Computed values

La2 Ni1 Pt3 Sn4 (space group P-4m2, No. 115); r²SCAN; La 5d orbital occupancy per atom 2.1; centre of gravity of the occupied La 5d states with respect to the Fermi energy -2.41 eV; La 4f orbital occupancy per atom 0.2; centre of gravity of the occupied La 4f states with respect to the Fermi energy -1.79 eV; Ni 3d orbital occupancy per atom 8.9; centre of gravity of the occupied Ni 3d states with respect to the Fermi energy -1.48 eV
SrAu3Al4 (space group P4/mmm); r²SCAN; wavelength of the dip in reflectivity 450 nm; R_min at the reflectivity dip 34 %
Ga1 Mg1 Sn2 (space group Cmmm, No. 65); r²SCAN; colour parameter L* 93; a* (CIELAB colour) 0.00; b* coordinate in CIELAB colour space 2; chroma C* 2
B2 I8 Mn1 (space group C2/m, No. 12); r2SCAN+U+rVV10; formation energy per atom -0.23 eV per atom